Simulation summary

interstitial O near the a-ZrO2/a-Al2O3 interface, 2.7 Å from interface 1 in a-ZrO2, coordinated by 1 Al and 1 O in the +2 charge state and by 3 Al in the -2 charge state by HSE06 (remark: one site in one model; the glass itself may hold the carrier; includes a wider rearrangement of the stack; the defect moves or rebonds away from this site; its depth differs with its charge; this method missed its lab check; includes rebonding) -> Franck–Condon (vertical) transition level from charge +2 to +1, above Ev of a-ZrO2 4.97 eV, reorganization energy in the final charge state, q = +2 → +1 4.56 eV, mass-weighted displacement ΔQ between charge states +2 and +1 9.1 amu^½ Å
V_O near the a-ZrO2/a-SiO2 interface, d = 0.6 Å from interface 2 into a-ZrO2, first shell 1 Si / 2 Zr by HSE06 (remark: one site in one model; the glass itself may hold the carrier; includes a wider rearrangement of the stack; not converged with the cell's size; this method missed its lab check) -> Franck–Condon (vertical) transition level from charge -1 to 0, above Ev of a-ZrO2 3.62 eV, reorganization energy in the final charge state, q = -1 → 0 1.13 eV, mass-weighted displacement ΔQ between charge states 0 and -1 3.0 amu^½ Å